Simulation summary

The (11-20) surface of TiPdGe (P63mc) (8.4 Å film) was studied in v2-sregTM, where its density of states within about 0.2 eV of the Fermi level equals 0.709 states/eV per atom.
The (110) surface of TaNbSi (Fmmm) (6.6 Å film) was studied in DFT-PBEsol, where its computed band gap equals 0.00 eV.
Within DFT (r2SCAN), a neutral gallium vacancy (V_{Ga}) in SrGa₂S₂Se₂ (Cccm) (42-atom cell) is found to have a net spin moment of the cell of 1 μB and a largest spin moment on one atom of 0.308 μB.
Within rVV10, a neutral zinc vacancy (V_{Zn}) in magnesium zinc sulfide MgZn₂S₃ (Cmc2₁) (48-atom cell) (remark: doubtful: the moment doesn't fit the electron count, so bands are partly filled on this k-mesh) is found to have a computed widest gap near the Fermi level of 2.344 eV and a computed gap between filled and empty levels of 0.000 eV.
Within DFT (r2SCAN), the (1 1 0) surface plane of ordered Zr₀.₅Ti₀.₅Pd (P4/mmm) (8.7 Å film) is found to have a mean distance to the nearest neighbour of 2.666 Å, a distance between the film's outermost nuclei of 6.788 Å and a shortest distance between two atoms of 2.525 Å.
The (112̄0) surface plane of iridium boride IrB₃ (P6̄m2) (8.7 Å film) was studied in SG4, where its work function equals 5.39 eV.
A neutral chromium vacancy (V_{Cr}) in chromium titanium oxide Cr₂TiO₄ (Fddd) (28-atom cell) was studied in DFT-PBEsol (remark: doubtful: the moment doesn't fit the electron count, so bands are partly filled on this k-mesh), where its net spin moment of the cell equals 3.02 μB and its largest spin moment on one atom equals 2.767 μB.
Within DFT-PBEsol, Sc₂LiAgHf₂Se₈ (Imm2) is found to have a formation energy of -1.32 eV per atom.
Within r2SCAN+rVV10, a substitutional indium impurity at the germanium site (In_{Ge}) (site 1 of 4) in nickel platinum germanide Ni₆PtGe₄ (P3m1) (1 in 12) is found to have a density of states within about 0.4 eV of the Fermi level of 0.525 states/eV per atom.
Within r2SCAN+SOC, the (1 0 0) surface plane of tungsten silicide W₃Si₄ (I4/mmm) (7.9 Å film) is found to have a work function of 4.62 eV.
A substitutional tellurium impurity at the indium site (Te_{In}) in CuAu-ordered CuInS₂ (P4̄m2) (1 in 8) was studied in r2SCAN+D3(BJ), where its substitution energy equals 3.42 eV.
Within rMS-RPBEl, the (1 1 0) surface plane of Nb-Pd-Zn compound NbPdZn₂ (P4/mmm) (4.1 Å film) is found to have a work function of 4.21 eV.
A substitutional gallium impurity at the silicon site (Ga_{Si}) in ruthenium nickel silicide RuNi₃Si₈ (Fmmm) (1 in 16) was studied in rMS-RPBEl (remark: doubtful: it includes the strain energy of another functional's geometry), where its substitution energy equals 0.16 eV.
Within BEEF-vdW, Zr substituting for Mo (site 1 of 2) in MoN (P63/mmc) (1 in 36) (remark: doubtful: it includes the strain energy of another functional's geometry) is found to have a substitution energy of -2.28 eV.
Within DFT-PBEsol, the (010) surface of Ba2GeO2Te2 (P21/m) (6.4 Å film) is found to have an electron affinity of 3.08 eV.
A neutral Zr-on-Cu antisite (site 1 of 3) in YZr2Cu9 (R-3m) (36-atom cell, from the pure elements) was studied in hybrid DFT (HSE06) (remark: doubtful: it includes the strain energy of another functional's geometry), where its formation energy equals 1.28 eV.